First-principles data

At the r2SCAN molecular dynamics level, the recoil ejection of H from the surface of initially clean asymmetric-dimer Si(100)-p(2×2) with HF added to a coverage of 1.7 × 10¹⁴ cm⁻² (H coordinated to 1 Si of the surface and sitting 0.07 Å below the top atom, one run after a 3.681 eV kick straight out along the normal, lateral cell area 1.18 nm², 0 K) shows a force pulling the H atom back toward the surface at 2.14 fs of 2.94 eV/Å, a force pulling the H atom back toward the surface at 4.97 fs of 2.40 eV/Å, a force pulling the H atom back toward the surface at 9.24 fs of 0.79 eV/Å and a force pulling the H atom back toward the surface at 15.36 fs of 0.32 eV/Å.
According to r2SCAN molecular dynamics, the recoil ejection of H from the surface of surface obtained by adding 3.5 H atoms per nm² to bare W(110) (single trajectory, topmost H bonded to 3 W atoms of the slab and given 3.352 eV of kinetic energy along the outward normal, 0.85 nm² supercell, T = 0 K) has a force pulling the H atom back toward the surface at 2.18 fs of 1.75 eV/Å, a force pulling the H atom back toward the surface at 4.72 fs of 2.05 eV/Å, a force pulling the H atom back toward the surface at 8.14 fs of 1.68 eV/Å, a force pulling the H atom back toward the surface at 12.28 fs of 0.61 eV/Å and a force pulling the H atom back toward the surface at 20.51 fs of 0.21 eV/Å.
According to r2SCAN molecular dynamics, the recoil ejection of H from the surface of surface obtained by adding 4.0 H atoms per nm² to bare Ru(0001) (single trajectory, topmost H bonded to 3 Ru atoms of the slab and given 3.101 eV of kinetic energy along the outward normal, 0.76 nm² supercell, T = 0 K) has a force pulling the H atom back toward the surface at 2.28 fs of 1.78 eV/Å, a force pulling the H atom back toward the surface at 4.98 fs of 2.02 eV/Å, a force pulling the H atom back toward the surface at 8.82 fs of 1.07 eV/Å and a force pulling the H atom back toward the surface at 13.66 fs of 0.46 eV/Å.
At the r2SCAN molecular dynamics level, the recoil ejection of H from the surface of α-cristobalite SiO2(101) with 2.4 OSiMe3 and 2.4 OH per nm² (single recoil event of 5.152 eV, outermost H knocked outward at 0° to the surface normal, 1 H-C bond to the substrate, 1.63 nm² supercell at 0 K) shows a force pulling the H atom back toward the surface at 1.83 fs of 4.47 eV/Å, a force pulling the H atom back toward the surface at 4.37 fs of 2.60 eV/Å, a force pulling the H atom back toward the surface at 8.33 fs of 0.89 eV/Å, a force pulling the H atom back toward the surface at 13.99 fs of 0.25 eV/Å and a force pulling the H atom back toward the surface at 20.91 fs of 0.04 eV/Å.
According to r2SCAN molecular dynamics, the recoil ejection of H from the surface of β-Si3N4(0001) slab carrying 6.0 NH2 and 6.0 NH per square nanometer (single recoil event of 5.363 eV, outermost H knocked outward at 0° to the surface normal, 1 H-N bond to the substrate, 1.50 nm² supercell at 0 K) has a force pulling the H atom back toward the surface at 1.82 fs of 5.35 eV/Å, a force pulling the H atom back toward the surface at 4.51 fs of 2.40 eV/Å, a force pulling the H atom back toward the surface at 8.9 fs of 0.54 eV/Å, a force pulling the H atom back toward the surface at 15.69 fs of 0.11 eV/Å and a force pulling the H atom back toward the surface at 23.26 fs of 0.03 eV/Å.